When LiBaCl3 [C2221, #20] is calculated with r²SCAN+rVV10, the V/N is 24.6 A^3/atom.

We ran DFT-PBE on potassium chlorate(V) [P213, #198] and found that its volumetric mass density is 2.04 g/cm^3, its decomposition energy (negative if stable) is 75 meV per atom and its cohesive energy (E_coh) is 3.06 eV/atom. When KClO3 (monoclinic, P21/m) is measured, the density is 2.32 g/cm³ (specific gravity).